## FeNiRh4Ga2 in P4/mmm
r2SCAN results
average Bader charge of Fe: 0.77 e
average Bader charge of Ni: 0.26 e
average Bader charge of Rh: -0.56 e
average Bader charge of Ga: 0.60 e

## Ba2Zn2As3 in C2/m
r2SCAN+rVV10 results
average Bader charge of Ba: 1.30 e
average Bader charge of Zn: 0.47 e
average Bader charge of As: -1.18 e

## ScPdCuZn in F-43m
r2SCAN results
average Bader charge of Sc: 1.60 e
average Bader charge of Pd: -1.11 e
average Bader charge of Cu: -0.53 e
average Bader charge of Zn: 0.04 e

## tetragonal SrCrO3 in P4/mmm
r2SCAN+U results
average Bader charge of Sr: 1.63 e
average Bader charge of Cr: 2.07 e
average Bader charge of O: -1.23 e

## BaNbRuAs2 in I-4m2
r2SCAN results
average Bader charge of Ba: 1.33 e
average Bader charge of Nb: 1.26 e
average Bader charge of Ru: -0.45 e
average Bader charge of As: -1.07 e

## KP5 in Pmc2_1
r2SCAN+rVV10 results
average Bader charge of K: 0.81 e
average Bader charge of P: -0.16 e

## C12H16N2NiO8 in P-1
r2SCAN+rVV10 results
average Bader charge of N: -1.32 e
average Bader charge of H: 0.37 e
average Bader charge of Ni: 1.34 e
average Bader charge of C: 0.46 e
average Bader charge of O: -1.26 e

## Na3Sc3CrO8 in R-3m
r2SCAN+U results
average Bader charge of Na: 0.87 e
average Bader charge of Sc: 2.06 e
average Bader charge of Cr: 2.05 e
average Bader charge of O: -1.35 e

## Fr3Cl2F in P-3m1
r2SCAN+rVV10 results
average Bader charge of Fr: 0.87 e
average Bader charge of Cl: -0.86 e
average Bader charge of F: -0.90 e

## Rh2GaAl in P4/mmm
r2SCAN results
average Bader charge of Rh: -1.35 e
average Bader charge of Ga: 0.64 e
average Bader charge of Al: 2.07 e

## Y2Ta4In3C3 in C2/c
r2SCAN results
average Bader charge of Y: 1.65 e
average Bader charge of Ta: 1.28 e
average Bader charge of In: -0.78 e
average Bader charge of C: -2.03 e

## ZrTa5Nb4 in P4/mmm
r2SCAN results
average Bader charge of Zr: 0.87 e
average Bader charge of Ta: -0.24 e
average Bader charge of Nb: 0.08 e

## EuGe2VO7 in C2
r2SCAN+U results
average Bader charge of Eu: 2.02 e
average Bader charge of Ge: 2.48 e
average Bader charge of V: 2.12 e
average Bader charge of O: -1.30 e

## RhPd14Cu in Amm2
r2SCAN results
average Bader charge of Rh: 0.09 e
average Bader charge of Pd: -0.03 e
average Bader charge of Cu: 0.30 e

## BaYRh4 in F-43m
r2SCAN results
average Bader charge of Ba: 1.01 e
average Bader charge of Y: 1.71 e
average Bader charge of Rh: -0.68 e

## MgMnF4 in C2/c
r2SCAN+U results
average Bader charge of Mg: 1.80 e
average Bader charge of Mn: 1.67 e
average Bader charge of F: -0.87 e

## Nb6InBi in Pm-3
r2SCAN results
average Bader charge of Nb: 0.29 e
average Bader charge of In: -0.73 e
average Bader charge of Bi: -1.02 e

## CsTlVS3 in P-1
r2SCAN+rVV10 results
average Bader charge of Cs: 0.82 e
average Bader charge of Tl: 0.62 e
average Bader charge of V: 1.49 e
average Bader charge of S: -0.98 e

## Sr4CdTl3 in I4/mmm
r2SCAN results
average Bader charge of Sr: 1.29 e
average Bader charge of Cd: -1.09 e
average Bader charge of Tl: -1.36 e

## AlPO4 in I-4
r2SCAN results
average Bader charge of Al: 2.60 e
average Bader charge of P: 3.95 e
average Bader charge of O: -1.64 e

## Sc5IrGa2 in I4/mcm
r2SCAN results
average Bader charge of Sc: 1.44 e
average Bader charge of Ir: -3.42 e
average Bader charge of Ga: -1.89 e

## VMo2Cr in P4/mmm
r2SCAN results
average Bader charge of V: 0.68 e
average Bader charge of Mo: -0.40 e
average Bader charge of Cr: 0.12 e

## La4RuAl in C2/c
r2SCAN results
average Bader charge of La: 0.83 e
average Bader charge of Ru: -1.64 e
average Bader charge of Al: -1.67 e

## Cs2CuSbBr6 in Fm-3m
r2SCAN+rVV10 results
average Bader charge of Cs: 0.86 e
average Bader charge of Cu: 0.65 e
average Bader charge of Sb: 1.33 e
average Bader charge of Br: -0.62 e